Calculated properties

We ran DFT-r2SCAN on mercury beryllium selenide (Hg₃BeSe₄) in No. 215 and found that its density is 7.44 g/cm³, its energy above competing phases is 44 meV/atom and its cohesive energy is 2.30 eV/atom. We ran DFT-r2SCAN on Ga8SbAs7 in F-43m and found that its volume is 23 Å³/atom. We ran HSE06 with spin-orbit coupling where it matters, at 300 K on RhSbS in No. 198 and found that its density-of-states mass of the electrons in HSE06 is 4.51 mₑ. We ran DFT-r2SCAN on the (201) face of PdAl intermetallic in No. 198 and found that its surface energy is 1.7 J/m2. We ran DFT-r2SCAN on the (210) face of niobium phosphide (Nb₃P) in No. 86 and found that its surface energy is 2.3 J/m2. We ran the Bethe-Salpeter equation for an X-ray absorption spectrum (on r2SCAN's bands) on Cu2MgSiS4 in Pmn21 (remark: at one of S's 3 sites) and found that its cross-section at the first peak of the S K edge by the Bethe-Salpeter equation is 0.21 Mb. When the (101) face of CaMgPd intermetallic in No. 62 is calculated with RPBE, the adsorption energy of H by RPBE is -0.37 eV. We ran r2SCAN+U+rVV10 on calcium copper oxide (CaCu₂O₄) in No. 88 and found that its lattice thermal conductivity along a at 300 K by the Boltzmann equation in r2SCAN+U is 17.09 W/(m K), its lattice thermal conductivity along b at 300 K by the Boltzmann equation in r2SCAN+U is 17.09 W/(m K), its lattice thermal conductivity along c at 300 K by the Boltzmann equation in r2SCAN+U is 22.28 W/(m K), its share of the heat-carrying phonons' scattering that is by four-phonon collisions at 300 K by the Boltzmann equation in r2SCAN+U is 3.4 %, its free path beyond which half of the heat is carried at 300 K by the Boltzmann equation in r2SCAN+U is 65.6 nm and its mean lattice thermal conductivity with one isotope of each element at 300 K by the Boltzmann equation in r2SCAN+U is 19.08 W/(m K).